Computed values

pyrochlore holmium pyrogermanate by HSE06 hybrid DFT (remark: 4f levels left out) → computed energy band gap 5.26 eV
monoclinic CdMg₂Te₃ (Cc, #9) by HSE06 hybrid DFT → computed energy band gap 2.71 eV
rhombohedral CALYO (R3m, #160) by r2SCAN meta-GGA → computed energy band gap 4.13 eV
orthorhombic W₃Sr₅O₁₄ (Aea2, #41) by G0W0 with spin-orbit coupling → computed energy band gap 4.36 eV
monoclinic TiPr₇Cs₂₄O₂₄ (Cm, #8) by r2SCAN0 (remark: 4f levels left out) → computed energy band gap 1.57 eV
monoclinic Nb₂TiTe₆ (C2/m, #12) by r2SCAN+D4 → computed energy band gap 0.00 eV
monoclinic In₈Ag₈NTe₁₅ (C2, #5) by HSEsol → computed energy band gap 0.00 eV
cubic Fe₄MnZnO₈ (F-43m, #216) by HSE06 hybrid DFT → computed energy band gap 1.98 eV
orthorhombic CuTiGe (Pnma, #62) by r2SCAN meta-GGA → computed energy band gap 0.00 eV
stannite ZnCu₂SiTe₄ by DD-r2SCANH with spin-orbit coupling → computed energy band gap 0.76 eV; vs experiment: band gap = 1.47 eV (tetragonal)
BiInO3 (Pna21) by HSE06 hybrid DFT → computed energy band gap 4.18 eV
monoclinic Al₂InAs₃ (Cc, #9) by HSE06 hybrid DFT → computed energy band gap 1.98 eV